Mg-In-Sn compound Mg12In3Sn (#123) by r²SCAN → interband ε2 (3 eV) 7.9, interband ε2 (5 eV) 1.2
Hf2ZrZn6 (P6/mmm) by r²SCAN → interband ε2 (3 eV) 10, interband ε2 (5 eV) 13
SrAu2Al5 (Immm) by r²SCAN → interband ε2 (0.5 eV) 23, interband ε2 (0.75 eV) 19, interband ε2 (1 eV) 19, interband ε2 (1.25 eV) 20, interband ε2 (1.5 eV) 27, interband ε2 (2 eV) 26
ThPtSi (I41md) by r²SCAN → interband ε2 (0.5 eV) 39, interband ε2 (0.75 eV) 34, interband ε2 (1 eV) 37, interband ε2 (1.25 eV) 20, interband ε2 (1.5 eV) 16, interband ε2 (2 eV) 14
MgAg4Al2 (R-3m) by r²SCAN → interband ε2 (3 eV) 8.9, interband ε2 (5 eV) 2.9
La4Bi2PN2 (C2/m) by r²SCAN+rVV10 → interband ε2 (0.5 eV) 3.6, interband ε2 (0.75 eV) 4.4, interband ε2 (1 eV) 4.1, interband ε2 (1.25 eV) 4.7, interband ε2 (1.5 eV) 4.0, interband ε2 (2 eV) 4.2
La2Pd2Ga3 (C2/m) by r²SCAN → interband ε2 (3 eV) 10, interband ε2 (5 eV) 8.0
La-Cu-Al compound La2Cu3Al (#194) by r²SCAN → interband ε2 (3 eV) 9.4, interband ε2 (5 eV) 7.4
Mn3Si (I4/mmm) by r²SCAN → interband ε2 (3 eV) 19, interband ε2 (5 eV) 9.5
Ca3CuAl4 (Pmmn) by r²SCAN → interband ε2 (0.5 eV) 24, interband ε2 (0.75 eV) 25, interband ε2 (1 eV) 34, interband ε2 (1.25 eV) 31, interband ε2 (1.5 eV) 25, interband ε2 (2 eV) 18
Ag-Au-Ga compound Ag4Au3Ga2 (#12) by r²SCAN → interband ε2 (0.5 eV) 74, interband ε2 (0.75 eV) 64, interband ε2 (1 eV) 56, interband ε2 (1.25 eV) 32, interband ε2 (1.5 eV) 21, interband ε2 (2 eV) 12
Rh-Ag-Zn compound Rh3AgZn4 (#123) by r²SCAN → interband ε2 (3 eV) 11, interband ε2 (5 eV) 6.8
lanthanum iridium palladium telluride La8Ir3PdTe4 (#166) by r²SCAN+rVV10 → interband ε2 (0.5 eV) 9.1, interband ε2 (0.75 eV) 9.6, interband ε2 (1 eV) 9.2, interband ε2 (1.25 eV) 8.7, interband ε2 (1.5 eV) 6.3, interband ε2 (2 eV) 6.1
SrAl2 (P4/nmm) by r²SCAN → interband ε2 (0.5 eV) 13, interband ε2 (0.75 eV) 11, interband ε2 (1 eV) 15, interband ε2 (1.25 eV) 24, interband ε2 (1.5 eV) 28, interband ε2 (2 eV) 34
Y4PtZn (F-43m) by r²SCAN → interband ε2 (3 eV) 7.4, interband ε2 (5 eV) 8.4
Cu-Ag compound CuAg4 (#129) by r²SCAN → interband ε2 (3 eV) 2.1, interband ε2 (5 eV) 4.1